Calculated properties

1. Ta6WSi [Pm-3]: DFT-PBEsol lowest optical phonon frequency at Γ (imaginary shown as negative) 99.37 cm-1
2. Zn2HfSiO6 [R3]: rSCAN (remark: doubtful: it includes the strain energy of another functional's geometry) E$_{form}$ -2.56 eV atom⁻¹
3. Mg$_2$Cd$_2$Se$_3$Te [C2]: mTASK effective mass of electrons 0.26 m_e
4. C$_{18}$H$_{10}$S$_4$ [P$\bar{1}$], under an applied pressure of 4 GPa: HSE06+D3 calculated direct band gap 1.422 eV
5. Ce2CuRuSi2 [P-4m2]: mBEEF electronic density of states near the Fermi level (within about 0.2 eV) 1.353 states/eV per atom, spin polarization near the Fermi level 61.47 %, largest atomic spin magnetic moment 0.992 μB
6. Te2I [C2/m], +4.5% shear strain between [001] and [010]: rev-vdW-DF2 (remark: doubtful: the gap is so narrow that the bands may be crossed or inverted) calculated E$_{gap}$ 0.09 eV; vs lab value: unstrained Te2I (phase not stated): band gap = 0.69 eV (single crystal, thermal gap from conductivity, electrical conductivity vs temperature)
7. Hf3ScGe4Sb4 [Pmm2]: SOGGA electronic density of states near the Fermi level (within about 0.4 eV) 0.420 states/eV per atom
8. MgSn$_2$Br$_6$ [C2/m]: rev-vdW-DF2 lowest optical phonon frequency at Γ (imaginary shown as negative) 34.13 cm-1
9. CrPt2Al [P4/mmm]: MS2 electronic density of states near the Fermi level (within about 0.4 eV) 0.389 states/eV per atom, largest atomic spin magnetic moment 3.381 μB
10. Cs2GeClBr3 [Immm], -3% biaxial strain in the (001) plane, other dimensions held: DFT-PBEsol directionally averaged hole effective mass (harmonic mean) 0.112 m_e, strain-induced change in total energy 12.15 meV atom⁻¹, avg. in-plane stress (+ = tension) -1.911 GPa
11. La$_2$Rh$_4$PtBi$_3$ [P$\bar{4}$m2]: DFT-r2SCAN bulk elastic modulus 111 GPa
12. MgSn$_2$Se$_3$ [C2/c]: DFT-r2SCAN calculated E$_{gap}$ 0.30 eV
13. Ga$_4$B$_3$N$_7$ [R3m]: DFT-r2SCAN volume per atom 9.0 Å^3/atom
14. Y$_2$Pt$_4$ZnAl$_3$ [P$\bar{4}$m2]: DFT-r2SCAN electronic density of states near the Fermi level (within about 0.2 eV) 0.461 states/eV per atom
15. C$_{10}$H$_7$Sb$_3$ [P$\bar{1}$], under an applied pressure of 1.5 GPa: rVV10 calculated E$_{gap}$ 0.32 eV
16. Ta$_5$TiGa$_2$C$_2$ [Amm2]: DFT-r2SCAN electronic density of states near the Fermi level (within about 0.2 eV) 0.405 states/eV per atom, G$_{Hill}$ 111.0 GPa, Young's modulus E in the Hill approximation 285.4 GPa, isotropic Poisson ratio (VRH) 0.286, longitudinal sound velocity v$_l$ (polycrystalline) 5.373 km s⁻¹, S-wave velocity of the polycrystalline material 2.943 km s⁻¹
17. TiVMoN$_3$ [P3m1]: MACE-MPA-0 (machine-learned potential) C$_{44}$ 132.6 GPa, isotropic Poisson ratio (VRH) 0.320, longitudinal sound velocity v$_l$ (polycrystalline) 7.598 km s⁻¹, S-wave velocity of the polycrystalline material 3.910 km s⁻¹, Debye temperature Θ$_D$ from the average sound velocity 614.0 K
18. NaLi$_2$AcBi$_2$ [P$\bar{3}$m1]: PET-OMat-S (machine-learned potential) lowest optical phonon frequency at Γ (imaginary shown as negative) 62.35 cm-1
19. Cu$_2$HPTe$_4$ [P1]: SevenNet-0 (machine-learned potential) lowest optical phonon frequency at Γ (imaginary shown as negative) 37.96 cm-1
20. Mg$_2$PtPd$_3$ [Cmmm], (001) in-plane biaxial strain of +2.25%: DFT-r2SCAN electronic density of states near the Fermi level (within about 0.2 eV) 0.383 states/eV per atom, strain-induced change in total energy 4.116 meV atom⁻¹, avg. in-plane stress (+ = tension) 1.936 GPa
21. RbTl$_2$TaSe$_4$ [I$\bar{4}$2m]: DFT-PBEsol lowest optical phonon frequency at Γ (imaginary shown as negative) 22.58 cm-1
22. CsRbK$_4$Br$_6$ [C2/m]: BEEF-vdW (remark: doubtful: it includes the strain energy of another functional's geometry) E$_{form}$ -1.96 eV atom⁻¹
23. Sn$_5$S$_2$Se$_2$Te [R3m], under an applied pressure of 1 GPa: DFT-PBEsol (V − V$_0$)/V$_0$ -1.724 %
24. CsInSe [P4/nmm]: M08-HX strong-absorption onset (α = 10 μm⁻¹) 3.388 eV, reflectance (589 nm) 18.09 %, real refractive index (589 nm) 2.480, extinction coefficient k at 589 nm 0.000, real refractive index (193 nm) 1.518, extinction coefficient k at 193 nm 2.281
25. MnZn$_3$Te$_4$ [R3m], moments aligned in the same direction: DFT-PBEsol volume per atom 28.4 Å^3/atom
26. Sr$_6$ZnAl [Cmmm]: DFT-PBEsol volume per atom 40.0 Å^3/atom
27. Pb$_2$SnTiO$_6$ [Fm$\bar{3}$m], (001) in-plane biaxial strain of +1.5%: DFT-r2SCAN volume per atom 13.1 Å^3/atom
28. CsZn4Bi2As [P4/mmm]: DFT (LDA) calculated E$_{gap}$ 0.00 eV
29. Fe$_2$Mn [Cmcm]: DFT-PBEsol electronic density of states near the Fermi level (within about 0.2 eV) 1.627 states/eV per atom, G$_{Hill}$ 171.6 GPa, Young's modulus E in the Hill approximation 436.4 GPa, isotropic Poisson ratio (VRH) 0.271, longitudinal sound velocity v$_l$ (polycrystalline) 7.707 km s⁻¹, S-wave velocity of the polycrystalline material 4.318 km s⁻¹
30. RbAuO$_2$ [Cmcm]: optB86b-vdW (remark: doubtful: it includes the strain energy of another functional's geometry) E$_{form}$ -0.93 eV atom⁻¹
31. Y$_4$Pt$_3$Ga [Pmm2], (001) in-plane biaxial strain of +2%: HISS+SOC calculated E$_{gap}$ 0.00 eV
32. Sn$_2$BiAsSe$_5$ [Cmc2$_1$]: r²SCAN-L volume per atom 29.9 Å^3/atom